Computed values

With PBEsol, we obtain for MnFeAs (space group F-43m) a density of states within about 0.2 eV of the Fermi energy of 0.880 states/eV per atom, an average electron speed at the Fermi level of 1.631 10⁵ m/s, a spin polarization near E_F of 99.98 %, a G_H of 72.93 GPa, a polycrystalline Young's modulus (Hill) of 191.5 GPa and a C11 of 259.5 GPa.
With MS-PBEl, we obtain for RhPd2Cu5 (space group I4/mmm) a density of states within about 0.2 eV of the Fermi energy of 0.912 states/eV per atom.
With LDA, we obtain for ZrAuIn (space group P-62m) a density of states within about 0.2 eV of the Fermi energy of 0.525 states/eV per atom.
Calculations on the (010) La6AgIn5 surface (space group Cmmm) (8.2 Å thick film) with optPBE-vdW yield a density of states within about 0.2 eV of the Fermi energy of 1.254 states/eV per atom.
With rMS-RPBEl, we obtain for the (010) CaRh2B2 surface (space group Fddd) (4.6 Å thick film) a density of states within about 0.2 eV of the Fermi energy of 0.422 states/eV per atom.
Calculations on a (100)-oriented slab of Pt4Ni5 (parent-cubic {110} orientation, thickness of about 8 Å, with replacement of the outermost nickel by cobalt) with PBEsol yield a density of states within about 0.2 eV of the Fermi energy of 1.338 states/eV per atom, a spin polarization near E_F of -60.24 % and a highest spin magnetic moment among all atomic sites of 2.056 μ_B.
Calculations on the (110) WRuGe2 surface (space group Fm-3m) (4.3 Å thick film) with HSEsol+SOC (remark: doubtful) yield a density of states within about 0.2 eV of the Fermi energy of 0.405 states/eV per atom.
With HSE06, we obtain for the (10-10) Hf2Zr3N4 surface (space group P-3m1) (11.1 Å thick film) a density of states within about 0.2 eV of the Fermi energy of 0.393 states/eV per atom.
Calculations on the (11-20) Mo2C surface (space group R-3m) (10.4 Å thick film) with r2SCAN yield a density of states within about 0.2 eV of the Fermi energy of 0.798 states/eV per atom.
Calculations on Ti3GaC (space group P4/mbm) with PBEsol yield a density of states within about 0.2 eV of the Fermi energy of 0.603 states/eV per atom, a G_H of 99.31 GPa, a polycrystalline Young's modulus (Hill) of 248.4 GPa, a C11 of 290.6 GPa, a C12 of 101.9 GPa and a C13 of 99.01 GPa.
Calculations on a (110)-oriented slab of Sr2Ir (roughly 8 angstroms thick) with HISS yield a density of states within about 0.2 eV of the Fermi energy of 0.631 states/eV per atom.
With HSE06, we obtain for Zr4C2SbS (space group P-6m2) a density of states within about 0.2 eV of the Fermi energy of 0.318 states/eV per atom.
With MS-B86bl, we obtain for the (110) Zr3FeCu surface (space group C2/m) (9.1 Å thick film) a density of states within about 0.2 eV of the Fermi energy of 1.009 states/eV per atom.
Calculations on Rh3Co7 (space group Amm2) with PBEsol yield a density of states within about 0.2 eV of the Fermi energy of 1.130 states/eV per atom, a spin polarization near E_F of -17.48 % and a highest spin magnetic moment among all atomic sites of 1.793 μ_B.
With optB88-vdW, we obtain for the (110) surface of Ba3LaAg4 (space group P4/mmm) (11.1 Å film) (remark: doubtful) a density of states within about 0.2 eV of the Fermi energy of 0.977 states/eV per atom.
Calculations on SrCa3Zn (space group Cm) with HSE12s yield a density of states within about 0.2 eV of the Fermi energy of 0.965 states/eV per atom.
Calculations on the (11-20) Hf2CSn surface (space group R3m) (4.9 Å thick film) with r2SCAN yield a density of states within about 0.2 eV of the Fermi energy of 0.689 states/eV per atom.
Calculations on the (100) surface of PdAu2Sn6 (space group C2/m) (10.1 Å film) with r2SCAN (remark: doubtful) yield a density of states within about 0.2 eV of the Fermi energy of 0.513 states/eV per atom.
Calculations on the (001) surface of Ta4Mo (space group I4/mmm) (8.2 Å film) with rMS-RPBEl yield a density of states within about 0.2 eV of the Fermi energy of 0.937 states/eV per atom.
With HSE06, we obtain for the (11-20) LaAlSi2 surface (space group P-3m1) (6.2 Å thick film) (remark: doubtful) a density of states within about 0.2 eV of the Fermi energy of 0.215 states/eV per atom.
With rMS-RPBEl, we obtain for the (001) WP4 surface (space group C2/c) (8.1 Å thick film) a density of states within about 0.2 eV of the Fermi energy of 0.413 states/eV per atom.
Calculations on the (110) TiMoSi4 surface (space group C2/m) (10.1 Å thick film) with r2SCAN yield a density of states within about 0.2 eV of the Fermi energy of 0.437 states/eV per atom.
With HSE06, we obtain for the (110) Zn2ZrGe2 surface (space group Cmcm) (11.2 Å thick film) a density of states within about 0.2 eV of the Fermi energy of 0.321 states/eV per atom.
Calculations on the (100) TiCoNiZn surface (space group I-4m2) (3.8 Å thick film) with r2SCAN+rVV10 yield a density of states within about 0.2 eV of the Fermi energy of 0.875 states/eV per atom.